scalar-relativistic ωB97M-V run on an isolated pair of neutral Mg and Te atoms, lowest electronic state found, relative to the separate atoms (remark: not checked against measurements; the basis may hold a barely bound electron too tightly) finished: interaction energy (0.4 Å apart) = 2234.2 eV
scalar-relativistic MP2 run on Sr–Lu pair (neutral atoms, isolated), lowest state found, E(AB) − E(A) − E(B) (remark: not checked against measurements) finished: interaction energy (1.8 Å apart) = 10.62 eV, interaction energy (2 Å apart) = 5.768 eV
scalar-relativistic MP2 run on P–La pair (neutral atoms, isolated), lowest state found, E(AB) − E(A) − E(B) (remark: not checked against measurements) finished: interaction energy (2 Å apart) = -1.933 eV, interaction energy (2.2 Å apart) = -3.643 eV
scalar-relativistic LDA run on H–Nb pair (neutral atoms, isolated), lowest state found, E(AB) − E(A) − E(B) (remark: not checked against measurements) finished: interaction energy (1.2 Å apart) = 0.645 eV, interaction energy (1.3 Å apart) = -0.966 eV, interaction energy (1.4 Å apart) = -1.993 eV
scalar-relativistic PBE0 run on Al–Kr pair (neutral atoms, isolated), lowest state found, E(AB) − E(A) − E(B) (remark: not checked against measurements) finished: interaction energy (1.8 Å apart) = 5.625 eV, interaction energy (2 Å apart) = 2.875 eV, interaction energy (2.2 Å apart) = 1.500 eV, interaction energy (2.4 Å apart) = 0.781 eV, interaction energy (2.6 Å apart) = 0.396 eV, interaction energy (2.8 Å apart) = 0.188 eV
scalar-relativistic MP2 run on an isolated pair of neutral La and Ta atoms, lowest electronic state found, relative to the separate atoms (remark: not checked against measurements; lacks spin-orbit coupling, which matters here) finished: interaction energy (1.1 Å apart) = 192.0 eV, interaction energy (1.2 Å apart) = 123.6 eV, interaction energy (1.3 Å apart) = 79.01 eV, interaction energy (1.4 Å apart) = 50.21 eV, interaction energy (1.5 Å apart) = 30.69 eV, interaction energy (2 Å apart) = -1.462 eV
scalar-relativistic PBE0 run on Si–Ar pair (neutral atoms, isolated), lowest state found, E(AB) − E(A) − E(B) (remark: not checked against measurements) finished: interaction energy (0.45 Å apart) = 864.6 eV, interaction energy (0.5 Å apart) = 641.5 eV, interaction energy (0.6 Å apart) = 379.3 eV, interaction energy (0.7 Å apart) = 243.5 eV, interaction energy (0.8 Å apart) = 166.5 eV, interaction energy (0.9 Å apart) = 116.4 eV
scalar-relativistic LDA run on Mo–Ta pair (neutral atoms, isolated), lowest state found, E(AB) − E(A) − E(B) (remark: not checked against measurements) finished: interaction energy (0.8 Å apart) = 597.5 eV, interaction energy (0.9 Å apart) = 350.5 eV, interaction energy (1 Å apart) = 206.2 eV
scalar-relativistic PBE0 run on Tc–Ta pair (neutral atoms, isolated), lowest state found, E(AB) − E(A) − E(B) (remark: not checked against measurements; lacks spin-orbit coupling, which matters here) finished: interaction energy (1.8 Å apart) = -3.703 eV, interaction energy (2 Å apart) = -4.550 eV
scalar-relativistic LDA run on Fe–Tl pair (neutral atoms, isolated), lowest state found, E(AB) − E(A) − E(B) (remark: not checked against measurements; lacks spin-orbit coupling, which matters here) finished: interaction energy (1 Å apart) = 177.6 eV, interaction energy (1.1 Å apart) = 114.7 eV, interaction energy (1.2 Å apart) = 74.92 eV, interaction energy (1.3 Å apart) = 48.36 eV, interaction energy (1.4 Å apart) = 31.06 eV, interaction energy (1.5 Å apart) = 19.37 eV
scalar-relativistic CCSD(T) run on an isolated pair of neutral Li and Cr atoms, lowest electronic state found, relative to the separate atoms (remark: not checked against measurements; less sure, as one determinant describes the pair poorly) finished: interaction energy (1.4 Å apart) = 3.815 eV, interaction energy (1.5 Å apart) = 2.550 eV, interaction energy (1.6 Å apart) = 1.611 eV, interaction energy (1.8 Å apart) = 0.346 eV, interaction energy (2 Å apart) = -0.394 eV, interaction energy (2.2 Å apart) = -0.795 eV
scalar-relativistic PBE0 run on Fe–Mo pair (neutral atoms, isolated), lowest state found, E(AB) − E(A) − E(B) (remark: not checked against measurements) finished: interaction energy (2 Å apart) = -0.106 eV
scalar-relativistic ωB97M-V run on an isolated pair of neutral Se and Sb atoms, lowest electronic state found, relative to the separate atoms (remark: not checked against measurements) finished: interaction energy (2.2 Å apart) = -2.768 eV
scalar-relativistic CCSD(T) run on an isolated pair of neutral Na and Ir atoms, lowest electronic state found, relative to the separate atoms (remark: not checked against measurements; lacks spin-orbit coupling, which matters here) finished: interaction energy (1.5 Å apart) = 10.06 eV, interaction energy (1.6 Å apart) = 6.603 eV, interaction energy (1.8 Å apart) = 2.078 eV, interaction energy (2 Å apart) = -0.107 eV, interaction energy (2.2 Å apart) = -1.219 eV
scalar-relativistic Hartree-Fock run on Zn–Hg pair (neutral atoms, isolated), lowest state found, E(AB) − E(A) − E(B) (remark: not checked against measurements) finished: interaction energy (0.8 Å apart) = 504.6 eV, interaction energy (0.9 Å apart) = 313.4 eV, interaction energy (1 Å apart) = 200.5 eV, interaction energy (1.1 Å apart) = 130.4 eV, interaction energy (1.2 Å apart) = 84.24 eV, interaction energy (1.3 Å apart) = 54.72 eV
scalar-relativistic r2SCAN run on Co–As pair (neutral atoms, isolated), lowest state found, E(AB) − E(A) − E(B) (remark: not checked against measurements; r2SCAN's free Co atom has a configuration that isn't the lowest in CCSD(T)) finished: interaction energy (1.5 Å apart) = 6.291 eV, interaction energy (1.6 Å apart) = 2.742 eV, interaction energy (1.8 Å apart) = -0.971 eV, interaction energy (2 Å apart) = -2.196 eV